Formula & Case & Functional & Maximum Zr–OH₂ Wiberg bond index \\
\hline
aqueous [Zr(C4H4O5)(OH)2(H2O)2] & distorted pentagonal bipyramidal, singlet, ligand bound by 1 alcohol OH and 2 carboxyl O, protonated at coordinated alcohol O; ligand, in any protonation state: L-malate & ωB97M-V/SMD//B3LYP-D4 with no outer waters & 0.33 \\